Calculated properties

Calculations on the C<sub>O</sub> defect in baddeleyite-type HfO<sub>2</sub> (charge +1, spin 1/2, on the O site with 3 Hf at a mean 2.08 Å, about C1 symmetry, nucleus: O with 3 Hf at 2.05 to 2.13 Å, 2.72 Å from the atom with the most spin) with PBEsol on HSE06 geometries yield an isotropic ¹⁷O hyperfine coupling a of -6.51 MHz, an axial ¹⁷O hyperfine coupling b (A∥ = a + 2b) of -4.43 MHz and a net spin on the atom (in its Voronoi cell) of 0.035 electrons.
Calculations on Fe on Si's site in α-quartz SiO2 [P3221] (charge 0, spin 2, about C2 symmetry, nucleus: O with 1 Si at 1.62 Å and 1 Fe at 1.76 Å, 1.76 Å from the atom with the most spin, mean of 2 alike) with r2SCAN on HSE06 geometries (remark: in a test radical the isotropic part was over 25% off the all-electron value) yield an isotropic ¹⁷O hyperfine coupling a of -18.9 MHz and an axial ¹⁷O hyperfine coupling b (A∥ = a + 2b) of -3.91 MHz.